Compound & Symmetry & Theory & Remark & Formation energy from the elements [eV atom⁻¹] \\
\hline
PbLi$_{2}$SSe$_{2}$ & Cmc2$_{1}$ & rSCAN & doubtful: it includes the strain energy of another functional's geometry & -0.82 \\
GaInMo$_{2}$O$_{8}$ & Imm2 & LDA & doubtful: it includes the strain energy of another functional's geometry & -2.14 \\